Calculated properties

gaseous ZnMe2(thf), name: dimethyl(tetrahydrofuran)zinc | binary-encounter-Bethe (BEB) theory on G0W0 levels//ωB97X-D3(BJ) (remark: not checked against measurements) | electron kinetic energy at the ionisation cross-section peak (E_peak): 80 eV
Re (space group P6_3/mmc), freestanding NW (wire axis ∥ [0001], D = 0.46 nm), 5 atoms in one repeat length | r²SCAN (remark: not checked against measurements; the relaxation wasn't fully converged; magnetic here, unlike the bulk, perhaps spuriously) | energy ΔE above the bulk crystalline phase (T = 0 K): 3.038 eV atom⁻¹ | excess energy per unit nominal surface area at 0 K: 3.79 J m-2
OH-terminated amorphous SiO2 (4.1 OH nm⁻²), band of the rock of CH3 bonded to C (mixed with the twist of CH2 bonded to C and Si; wag of CH2 bonded to C and Si; the higher in wavenumber of 2 such; one mode per cell) at the reacting site before the step O-H* + O-Si(nPr)Cl2* → (O)2Si(nPr)Cl* + HCl (earlier: Si(nPr)Cl3 binds at O-H and loses Cl as HCl), 1.5 nm² per periodic cell | r2SCAN+rVV10 (remark: one small patch, and a learned potential made the glass) | assigned motion's contribution to the vibrational band: 32 %
W/o-Hf0.5Zr0.5O2/W stack in short circuit ((001)-oriented Pca2_1 film, (110)-oriented metal), 8 cation planes thick, ordered alloy, bcc W strained to fit the film, abrupt single-domain model, polarization counted from cubic fluorite, with 1/6 O removed for each outermost cation at its top interface, polarized away from the top interface | LDA on r2SCAN+rVV10 geometries (remark: not checked against measurements) | electric field across the film thickness (negative when opposing the polarisation): 2.8 MV/cm
cubic In2O3, complex of Ga incorporated on the In sublattice and an In vacancy defect, first In site 6-coordinate by O, mean 2.18 Å, second In site 6-coordinate by O, mean 2.19 Å, spin-only moments 1 μB (charge -2) and 0 μB (charge -3), charge -2 in a higher-lying local minimum | HSE (remark: one charge is never the lowest (negative U); the carrier changes its orbital on the way; the host also self-traps holes; such barriers missed their lab check, and real ones can be far lower) | Marcus hole-capture barrier, q = -3: 0.12 eV
ZrSi2 (space group Cmcm), S interstitial, ground-state configuration, S substitutes on the Si sublattice and kicks the Si atom out, 3 Si + 4 Zr nearest neighbours, Si atoms displaced from ideal positions | r²SCAN (remark: rough, from a coarse k-mesh) | trace of the relaxation volume tensor: 17.4 Å3
F-adsorbed Nb(110) (θ = 13.0 F/nm², initially adsorbate-free surface), reaction F(g) → F(surface), 0.92 nm² slab cell | rev-vdW-DF2//r2SCAN+rVV10 (remark: r2SCAN+rVV10 missed its lab check) | average reaction energy from zero to this coverage: -5.93 eV
Cd (space group P6_3/mmc), (0001) cleavage, interlayer spacing 2.90 Å at the cleavage plane | RPBE on rescaled r2SCAN geometries (remark: not checked against measurements) | relaxed work of separation W_sep in the 1×1 surface cell (both surfaces combined): 0.273 J m-2 | unrelaxed work of separation (both surfaces combined): 0.272 J m-2 | critical stress σ_c for rigid cleavage, estimated at the r²SCAN peak-stress opening: 2.03 GPa
layer of (001)-oriented m-HfO2 with an amorphous SiO2 underlayer, O atom (bonded to 4 Hf at 2.13 to 2.25 Å; 3.0 Å from the defect's centre; 2.7 Å into the monoclinic HfO2 from the interface) at an O vacancy (charge 0; 3.5 Å into the monoclinic HfO2 from the interface) in a stack | r2SCAN ΔSCF on HSE06 geometries (remark: atoms' shifts narrowly missed their lab check; one small model of the interface) | O 1s chemical shift relative to the same atom in the absence of the defect: -0.07 eV
corundum (Al2O3), complex of Ge incorporated on the Al sublattice and Si incorporated on the Al sublattice, charge +1, spin 1/2, about C1 symmetry, nucleus: Al with 6 O at 1.84 to 2.00 Å, 3.43 Å from the atom with the most spin | HSE (remark: this charge is never the stable one; the isotropic part lacks core polarization) | ²⁷Al principal hyperfine constant A_ii (smallest in magnitude): 6.12 MHz | principal ²⁷Al hyperfine coupling of second-largest magnitude: 6.39 MHz | principal ²⁷Al hyperfine coupling of largest magnitude: 9.13 MHz
Si2H6 at the clean hexagonal La2O3(0001) surface, molecular adsorption, coverage 0.83 nm⁻² | rev-vdW-DF2//r2SCAN+rVV10 (remark: not checked against measurements; at best metastable, as a reacted form is lower in r2SCAN+rVV10) | adsorbate binding energy E_b (more negative = stronger binding): -0.47 eV
monoclinic ZrO2, Y incorporated on the Zr sublattice, spin-polarized, total moment 1 μB at charge state 0 and 0 μB at charge state -1 | HSE (remark: the same atoms are lower as another defect; the host itself traps this carrier about as well) | (0/-) charge transition level above the VBM: 0.52 eV | (0/-) charge transition level below the CBM: 4.77 eV
the product complex of the gas-phase protolysis Ta(CH3O)5 + HCl → Ta(CH3O)4Cl + CH3OH, singlet | ωB97X-D3(BJ) | entropy with respect to the infinitely separated reactants (298 K, 1 bar): -150.3 J/(mol K) | net Hirshfeld charge on the first reactant moiety: 0.11 e
3-atom Co cluster on hydroxylated monoclinic HfO2(-111), with 2.3 terminal OH and 2.3 bridging OH per nm², prior to any reaction with the substrate | r2SCAN+rVV10 (remark: this method missed its lab check; rests on an intact structure that is metastable against reacting with the surface) | energy of the non-flat (heaped or upright) geometry referenced to the flat-lying geometry: 0.73 eV
zinc-blende ZnS(110) with 1 ML of H2S (one per surface Zn), one-third dissociated into SH and H, band of the rock of CH3 bonded to Si (mixed with the antisymmetric Si-C stretch of CH3 bonded to Si; the 2nd highest in wavenumber of 3 such; 2 modes per cell) at the reacting site after the step S-H* + SiMe3(NMe2) → S-SiMe3* + HNMe2, 1.2 nm² per periodic cell | rev-vdW-DF2 (remark: not checked against measurements; the product may have lower forms) | IR intensity per cell with the field normal to the surface: 3.6 km/mol
bond scission of adsorbed HCHO that gives CH2* and O* on rhodium (100) | rev-vdW-DF2 (remark: this method missed its lab check) | activation energy from the adsorbed reactant: 1.05 eV | transition-state energy relative to the gas-phase reactant: -0.47 eV